Computed values

Crystal  Space group  System  Method  Remark  Result
Ag₃InAl₂Se₆(103) surface  I4̄  top layer 3 Ag, then Se, from the bulk band edges  r2SCAN+rVV10  -  E_vac − E_VBM 5.8 eV
anatase TiO₂  I4₁/amd  N_O-Hᵢ  HSE06 hybrid DFT  the host may rearrange around N_O–H_i(+8); N_O–H_i(+8) may not be converged; shallow levels aren't counted  highest charge state in which the defect is stable 8 e
YV₂Al₂₀(100) surface  Fd3̄m  top layer 2 Al, then 4 Al (out of YAl₄) and 2 Al  r2SCAN meta-GGA  -  work function Φ 4.6 eV
Y₂Si₄CN₆(011) surface  P2₁/c  top layer Y (out of YN), then N (out of YN) and SiC  r2SCAN meta-GGA  -  filled surface-state position with respect to the VB maximum 0.86 eV; energy of the lowest unoccupied surface state below the CBM 0.94 eV; tensile surface stress τ averaged over in-plane directions -0.6 N/m